DFT results

Q: What does HSE06 on r2SCAN geometries give for an O atom (bonded to 1 In, 1 Ga and 2 Zn; 3.05 Å from the defect) at interstitial H (charge +1; as a hydroxyl; nearest metals Ga at 2.5 Å, In at 2.7 Å, In at 2.7 Å, In at 2.8 Å and Zn at 3.1 Å) in underdense amorphous InGaZnO4 of density 5.53 g/cm³ (remark: such values missed their lab check; a learned potential made the glass)?
A: The quadrupole coupling C_Q of ¹⁷O is -2.77 MHz.